formula & system & functional & WBI of the Al–P bond to the leaving group & central Al atomic charge (IAO) [e] & charge of the departing P atom in the intrinsic atomic orbital basis [e] \\
\hline
the first intermediate in the aqueous cleavage of the Al-P bond of AlCl2(H2O)-PH2 (a cluster model of AlP) by HF & 3 further explicit waters, etchant at 1 mol/L, a path on which the metal first binds the new group; at this point: with the bond whole and no new group other than water on the metal & ωB97M-V/SMD//B3LYP-D4 & 0.47 & 1.10 & 0.24 \\